DFT results

We ran r2SCAN meta-GGA on GdFeB4 (Pbam) and found that its density ρ is 7.27 g cm⁻³, its formation energy ΔE_cp relative to the most competing phases is -2 meV/atom, its E_coh per atom is 6.12 eV per atom and its density of states at the Fermi level is 0.20 per eV per atom.

We ran r2SCAN meta-GGA on Ca2CuGa (P21/m) and found that its density ρ is 3.52 g cm⁻³, its formation energy ΔE_cp relative to the most competing phases is 31 meV/atom, its E_coh per atom is 3.03 eV per atom and its density of states at the Fermi level is 0.50 per eV per atom.

When Ba3 O32 P8 Ti4 Yb1 (C2) (without spin polarization) is calculated with r2SCAN+U, the density ρ is 3.93 g cm⁻³.

When Mn1 O7 Sb1 Tb2 (Imma) is calculated with r2SCAN+U, the density ρ is 7.47 g cm⁻³ and the formation energy ΔE_cp relative to the most competing phases is 9 meV/atom.

We ran GGA-PBEsol on Nb2 Si1 (I4/mcm) and found that its density ρ is 7.41 g cm⁻³, its formation energy ΔE_cp relative to the most competing phases is 25 meV/atom and its density of states at the Fermi level is 0.67 per eV per atom.

We ran r2SCAN+rVV10 on Ba1 Bi2 Cd1 (I4/mmm) and found that its density ρ is 8.29 g cm⁻³, its formation energy ΔE_cp relative to the most competing phases is -16 meV/atom, its E_coh per atom is 2.83 eV per atom and its density of states at the Fermi level is 0.16 per eV per atom. In the lab, it shows a density of 8.27 g/cm³ (SrZnBi2 type, single crystal, X-ray density, X-ray diffraction).

When GdFeNi4 (Cmmm) is calculated with r2SCAN meta-GGA, the density ρ is 9.02 g cm⁻³, the formation energy ΔE_cp relative to the most competing phases is -17 meV/atom, the E_coh per atom is 4.82 eV per atom and the density of states at the Fermi level is 0.49 per eV per atom.

When C1 Si3 (P-4m2) is calculated with r2SCAN+rVV10, the density ρ is 2.73 g cm⁻³, the formation energy ΔE_cp relative to the most competing phases is 410 meV/atom, the E_coh per atom is 5.29 eV per atom and the density of states at the Fermi level is 0.08 per eV per atom.